| compound | space group | system | theory | remark | result |
|---|---|---|---|---|---|
| AlNaSiTeSe2S | P1 | - | HSE06 | - | calculated energy gap 2.81 eV |
| PdMgCa | Pnma | H interstitial | r²SCAN | - | H binding energy (one added atom) 0.16 eV; lattice volume expansion due to a single hydrogen interstitial 2.2 Å^3; net spin moment change of the simulation cell after inserting one hydrogen atom 0.00 Bohr magnetons |
| TcTi11Pb12O35F | Fmm2 | - | HSEsol | - | mean atomic volume 13.0 Å3/atom |
| ThSiSeS3 | C2 | - | r²SCAN | - | hydrogenic donor binding energy 65.7 meV; donor Bohr radius 7.9 Å; static relative permittivity ε_r screening a point charge 13.8 |
| InTh5As4 (010) surface | Cmcm | - | r²SCAN | on the first side of (010), next to Th | ΔE‡_diss from H2(g) (r²SCAN) 0.75 eV; r²SCAN barrier height ΔE‡ for dissociating adsorbed H2 0.91 eV; r2SCAN saddle-point energy for H2 dissociation 0.75 eV; r2SCAN dissociative adsorption energy of H2 (adjacent fragments) 0.21 eV |
| Pd7Zn6PbF42 | R-3 | - | r²SCAN | - | Debye sound velocity 2.33 km/s; max. P-wave velocity V_P over all directions 4.70 km/s; minimum acoustic velocity v_min over all propagation directions 1.68 km/s; polycrystalline acoustic impedance 19.0 MRayl; Cahill's glass limit of the phonon thermal conductivity at room temperature 0.79 W/(m K) |
| NiP2 | Pnnm | - | r²SCAN | - | bulk elastic modulus 153 GPa |
| MnAgF6 | P-1 | - | HSE06 | - | calculated energy gap 2.36 eV |
| AgCuSb2S4 | Pmc21 | - | r²SCAN+D4 | - | net magnetic moment μ 0.00 μB/atom |
| Ti2CN | P6_3/mmc | - | r²SCAN | - | net magnetic moment μ 0.00 μB/atom |
| LiSiSe2 | P-1 | - | HSE06 | - | calculated lowest direct bandgap 2.81 eV; calculated E_g^SOC 2.70 eV |
| MoBi23Se30S6 | Cm | - | r²SCAN+rVV10 | - | mean atomic volume 29.2 Å3/atom |
| Sr3LaMnCrO8 | Amm2 | - | r²SCAN+U | - | mean atomic volume 13.1 Å3/atom |
| NbAg8P7N16 | C2 | - | r²SCANh | - | mean atomic volume 11.5 Å3/atom |
| Ti2HfPdS6 | Cm | - | r²SCAN | - | formation enthalpy -1.42 eV atom⁻¹ |
| Cs3BiO | Cm | - | r²SCAN+rVV10 | - | G-modulus 6 GPa; E 16 GPa |
| AlMn5B6 | P2_1/m | - | r²SCAN | - | mean atomic volume 8.4 Å3/atom |
| MgSi2O5 | C2/c | (111) surface | r²SCAN | - | ionization potential 7.95 eV |
| CdBeTe2 | Pmc21 | - | HSE06 with spin-orbit coupling where it matters, averaged at 300 K | - | HSE06 mean hole effective mass m_h* 0.40 m0 |
| In3Ni | P4_2/mnm | - | RPBE | on (111) | RPBE potential of zero charge U_PZC -0.86 V; electrochemical double layer capacitance per unit area at the RPBE level 20.0 μF/cm² |
| Sn2Ta11Ti9Ge6C16 | R-3m | - | PBEsol | - | bulk elastic modulus 207 GPa |
| KCo2Sb2 | I4/mmm | - | r²SCAN+rVV10 | - | net magnetic moment μ 0.00 μB/atom |
| Pt3Ni2Mn | Cmmm | - | r²SCAN | - | maximum on-site magnetic moment 3.93 Bohr magnetons; magnetisation μ_0M 0.95 T; absolute DOS spin polarization at E_F 33 %; energy by which FM order is favored over the best competing order 37 meV per magnetic atom |
| La3ReO6Cl3 | P63/m | - | r²SCAN+rVV10 | - | mean atomic volume 15.9 Å3/atom |